First-principles data

| Compound | Case | Functional | Hirshfeld atomic charge of each Co [e] | Minimum Hirshfeld charge on a single CO ligand [e] | Hirshfeld charge of the most positive CO ligand [e] | Spin population (Hirshfeld) of each cobalt atom | Hirshfeld spin population per carbonyl ligand |
|---|---|---|---|---|---|---|---|
| gaseous Co2(CO)8⁻ | doublet, anion of: dicobalt octacarbonyl | ωB97X-D3(BJ) | -0.10 | -0.11 | -0.09 | 0.62 | -0.03 |